Crystal, Space group, Functional, Remark, Excess enthalpy over a mechanical mixture of P4/nmm TiGeTe and P4/nmm TiSiTe [meV per atom]
ordered TiSi0.75Ge0.25Te, I-42m, HSE06, doubtful: it includes the strain energy of another functional's geometry, 5.097